## tetragonal GeS2 (#122), Rh atom occupying a Ge lattice site (RhGe), sublattice concentration 1/10
PBEsol results
net spin moment of the cell: 1 μB
largest spin moment on one atom: 0.409 μB

## rhombohedral Cs3Na3As2 (#166), neutral Na vacancy (VNa), 32-atom simulation cell
HSE12s results
net spin moment of the cell: 1 μB
largest spin moment on one atom: 0.344 μB

## tetragonal ZrF4 (#141), Ta atom occupying a Zr lattice site (TaZr), sublattice concentration 1/8
r2SCAN+D3(BJ) results
net spin moment of the cell: 1 μB
largest spin moment on one atom: 0.563 μB

## sillimanite (Al2SiO5), Cu atom occupying an Al lattice site (CuAl) (6-fold site), sublattice concentration 1/8
mBJ results
net spin moment of the cell: 2 μB
largest spin moment on one atom: 1.178 μB

## Ba2CuWO6 (I4/mmm), neutral O interstitial, 30-atom cell
r2SCAN+D3(BJ) results
net spin moment of the cell: 3 μB
largest spin moment on one atom: 0.795 μB

## tetragonal Cr2Ti2NbN5 (#107), neutral Ti vacancy (VTi) (site 1 of 2), 50-atom simulation cell
r2SCAN results
remark: not the ground state; doubtful
net spin moment of the cell: 27.04 μB

## rhombohedral Al8PAs3Sb4 (#160), Sn atom occupying a Sb lattice site (SnSb) (site 1 of 4), 25% Sn doping
r2SCAN results
remark: doubtful
net spin moment of the cell: 0.373 μB
largest spin moment on one atom: 0.135 μB

## tetragonal LaCu2O4 (#88), Cd atom occupying a Cu lattice site (CdCu), sublattice concentration 1/8
r2SCAN results
net spin moment of the cell: 3 μB

## 1T-HfS2 (#164), Cu atom occupying a Hf lattice site (CuHf), sublattice concentration 1/9
rVV10 results
remark: doubtful
net spin moment of the cell: 0.309 μB
largest spin moment on one atom: 0.065 μB

## cubic antiperovskite Ca3GeO, Cl atom occupying a Ge lattice site (ClGe), sublattice concentration 1/8
optPBE-vdW results
remark: doubtful
net spin moment of the cell: 0.346 μB
largest spin moment on one atom: 0.011 μB

## TiS3, neutral Ti-on-S antisite defect (TiS) (4-fold site) in a sheet, 32-atom simulation cell
r2SCAN results
net spin moment of the cell: 2 μB
largest spin moment on one atom: 0.670 μB

## trigonal RbAg3Se2 (#164), neutral native Se interstitial (Se_i), 36-atom simulation cell
PBEsol results
remark: doubtful
net spin moment of the cell: 0.203 μB
largest spin moment on one atom: 0.052 μB